We ran DFT-r2SCAN on triclinic Al22GdO34 (P-1) and found that its net magnetic moment is 0.00 μB/atom.